When Bi substituting for Ag in silver aluminium sulfide (AgAlS2) (P3m1, no. 156) (1/9 substitution) is calculated with evGW@r2SCAN (remark: doubtful), the theoretical widest DOS gap near the Fermi level EF is 0.895 eV. In experiments on undoped AgAlS2 (chalcopyrite, I-42d), the band gap is 3.13 eV.
We ran rev-vdW-DF2 on a neutral Nb-on-Hf antisite (site 3 of 3) in Hf3Nb3TiC7 (Cm) (42-atom cell) and found that its DOS near EF (about ±0.4 eV) is 0.274 states/eV per atom.
We ran MACE-MPA-0 (machine-learned potential) on the (101) surface of Nb2Ni (I4/mcm) (11.4 Å film) and found that its surface formation energy is 2.23 J m-2.
We ran HSE12s on the (010) AgGa4Al3 surface (C2/m, no. 12) (5.8 Å slab) (remark: doubtful: it includes the strain energy of another functional's geometry) and found that its surface formation energy is 0.62 J m-2.
We ran DFT (PBEsol) on Pd substituting for Pt (next to 3 Ca, 3 In, 1 La and 4 Pt) in CaLaPt4In2 (P-6m2, no. 187) (1/16 substitution) and found that its ΔE_sub is 0.06 eV.
When a neutral Ba vacancy in BaPd4B (Pnma) (24-atom cell) is calculated with DFT (PBEsol), the DOS near EF (about ±0.4 eV) is 0.329 states/eV per atom.
When a neutral Zn vacancy in BaCaZnS3 (Cmcm) (36-atom cell) is calculated with HSE06 hybrid DFT, the theoretical widest DOS gap near the Fermi level EF is 2.014 eV, the total magnetic moment per cell is 2 Bohr magnetons and the maximum site-projected spin moment is 0.363 Bohr magnetons.
We ran HSE06 hybrid DFT on a neutral Se vacancy in Ni3InSnSe2 (R-3m) (28-atom cell) and found that its DOS near EF (about ±0.4 eV) is 0.354 states/eV per atom.
We ran DFT-LDA on the (100) surface of Cd2HgSSe2 (I-4m2) (6.4 Å film) and found that its electron affinity χ is 4.70 eV.
We ran HISS on the (11-20) Cs3K2AuAs2 surface (R-3m, no. 166) (6.0 Å slab) (remark: doubtful: the result may have an error that comes from the set-up or the analysis) and found that its theoretical bandgap energy is 0.22 eV.
When the (010) Cd4HgS4Se surface (Cm, no. 8) (4.2 Å slab) is calculated with DFT (PBEsol), the theoretical direct band gap is 1.839 eV.
We ran DFT (PBEsol) on the (110) Hf5MnRh4 surface (P4/mmm, no. 123) (9.0 Å slab) and found that its near-EF spin polarization is -26.07 % and its maximum site-projected spin moment is 1.945 Bohr magnetons.